Simulation summary

[PBEsol] ScTiNi (No. 189), Hf substitutional on Ti, 1 in 9: mean density of states in a window of roughly ±0.4 eV centred on E_F = 0.911 states/eV per atom
[LDA] TiW2 (Fd-3m), neutral Ti-on-W antisite, 24-atom cell: mean density of states in a window of roughly ±0.4 eV centred on E_F = 0.640 states/eV per atom
[r²SCAN] BaCa3Ir (No. 166): mean density of states in a window of roughly ±0.4 eV centred on E_F = 0.721 states/eV per atom
[PBEsol] Si8CGe7 (Cm), neutral H interstitial, 32-atom cell: mean density of states in a window of roughly ±0.4 eV centred on E_F = 0.127 states/eV per atom
[SG4] Ni2CuTe6 (No. 12): mean density of states in a window of roughly ±0.4 eV centred on E_F = 0.574 states/eV per atom
[r²SCAN] FeCo2Ga (Fm-3m), Au substituting for Fe, 1 in 8: mean density of states in a window of roughly ±0.4 eV centred on E_F = 0.435 states/eV per atom, spin polarization near E_F = -19.68 %, largest local spin magnetic moment μ_spin = 2.925 Bohr magnetons
[r²SCAN] Y2Pd3CuGa4 (No. 115), neutral Ga monovacancy (site 1 of 3), 30-atom cell: mean density of states in a window of roughly ±0.4 eV centred on E_F = 0.530 states/eV per atom
[HISS] MgPd4In3 (I4/mmm), neutral Mg vacancy, 32-atom cell: mean density of states in a window of roughly ±0.4 eV centred on E_F = 0.283 states/eV per atom
[MS-B86bl] TiW (No. 146) (remark: doubtful: the average over energy may be far from the value at the Fermi level itself, and can even change the other way): mean density of states in a window of roughly ±0.4 eV centred on E_F = 1.019 states/eV per atom
[r²SCAN] Ti2Pt9Zn (No. 123), Ag substitutional on Pt (site 4 of 4), 1 in 18: mean density of states in a window of roughly ±0.4 eV centred on E_F = 0.432 states/eV per atom
[r2SCAN+rVV10] Mn2FeAl (P4mm), Ni substituting for Mn (next to 4 Al and 8 Mn), 1 in 16: mean density of states in a window of roughly ±0.4 eV centred on E_F = 0.675 states/eV per atom, spin polarization near E_F = -31.79 %, total spin moment per cell = 70.29 Bohr magnetons, largest local spin magnetic moment μ_spin = 3.652 Bohr magnetons
[HSE06] ordered ReO3-type FeZrF6, neutral Zr monovacancy, 32-atom cell: mean density of states in a window of roughly ±0.4 eV centred on E_F = 0.056 states/eV per atom, spin polarization near E_F = -24.26 %, total spin moment per cell = 20 Bohr magnetons, largest local spin magnetic moment μ_spin = 4.344 Bohr magnetons
[WC] Pd3Hg4 (No. 71): mean density of states in a window of roughly ±0.4 eV centred on E_F = 0.326 states/eV per atom
[r²SCAN] CaAu2Al (No. 194), La substitutional on Ca, 1 in 8: mean density of states in a window of roughly ±0.4 eV centred on E_F = 0.400 states/eV per atom
[HISS] LiUFe4P4 (No. 65), S substitutional on P (site 1 of 2), 8.33% S: mean density of states in a window of roughly ±0.4 eV centred on E_F = 0.286 states/eV per atom
[PBEsol] ScNi5 (No. 191): mean density of states in a window of roughly ±0.4 eV centred on E_F = 1.162 states/eV per atom, spin polarization near E_F = -21.14 %, largest local spin magnetic moment μ_spin = 0.310 Bohr magnetons
[optB86b-vdW] TiNb2WAl12 (Cmm2): mean density of states in a window of roughly ±0.4 eV centred on E_F = 0.215 states/eV per atom
[r²SCAN] BaLaAl2Ge2 (No. 164), Ni substitutional on Al, 1 in 8: mean density of states in a window of roughly ±0.4 eV centred on E_F = 0.431 states/eV per atom
[PBEsol] SrCa2YSe4 (No. 10), neutral Y monovacancy, 32-atom cell: mean density of states in a window of roughly ±0.4 eV centred on E_F = 0.147 states/eV per atom
[r²SCAN] In2Ga2PSb3 (R-3m), neutral In vacancy, 32-atom cell: mean density of states in a window of roughly ±0.4 eV centred on E_F = 0.477 states/eV per atom
[HSE12s] Nb6WIr (No. 38): mean density of states in a window of roughly ±0.4 eV centred on E_F = 0.614 states/eV per atom
[r²SCAN] RhPd12Ag3 (No. 123), neutral Pd monovacancy (site 2 of 5), 32-atom cell (remark: doubtful): mean density of states in a window of roughly ±0.4 eV centred on E_F = 0.971 states/eV per atom, total spin moment per cell = 8.895 Bohr magnetons
[MVS] Ru2IrCo4 (No. 8): mean density of states in a window of roughly ±0.4 eV centred on E_F = 1.092 states/eV per atom, spin polarization near E_F = -35.80 %, largest local spin magnetic moment μ_spin = 1.966 Bohr magnetons
[vdW-DF3-opt1] ScRh3Si7 (No. 167), Sn substitutional on Si (9-fold site), 1 in 28: mean density of states in a window of roughly ±0.4 eV centred on E_F = 0.227 states/eV per atom
[r2SCAN+rVV10] Ir2BiO6 (P-31m) (remark: not the ground state): mean density of states in a window of roughly ±0.4 eV centred on E_F = 0.471 states/eV per atom, spin polarization near E_F = -41.59 %, largest local spin magnetic moment μ_spin = 0.582 Bohr magnetons
[PBEsol] PtNi5Al6 (No. 47), neutral Al monovacancy (next to 6 Al and 8 Ni), 24-atom cell: mean density of states in a window of roughly ±0.4 eV centred on E_F = 0.502 states/eV per atom
[PBEsol] Ti2CrCo (No. 225), Nb substitutional on Ti, 1 in 16: mean density of states in a window of roughly ±0.4 eV centred on E_F = 1.037 states/eV per atom, spin polarization near E_F = -20.94 %, total spin moment per cell = 3.308 Bohr magnetons, largest local spin magnetic moment μ_spin = 0.474 Bohr magnetons
[GFN1-xTB (tight binding)] Ge7Si4C (No. 8), neutral Ge monovacancy (site 4 of 7), 36-atom cell: mean density of states in a window of roughly ±0.4 eV centred on E_F = 0.249 states/eV per atom
[vdW-DF] CuInGe2O6 (No. 146), Sb substitutional on Ge (site 1 of 2), 1 in 8: mean density of states in a window of roughly ±0.4 eV centred on E_F = 0.244 states/eV per atom
[HSE06] Ta4C2SiGe (No. 187): mean density of states in a window of roughly ±0.4 eV centred on E_F = 0.271 states/eV per atom
[MS-PBEl] SrMg6In6 (No. 12): mean density of states in a window of roughly ±0.4 eV centred on E_F = 0.383 states/eV per atom
[N12] Au7Cd3 (No. 12): mean density of states in a window of roughly ±0.4 eV centred on E_F = 0.279 states/eV per atom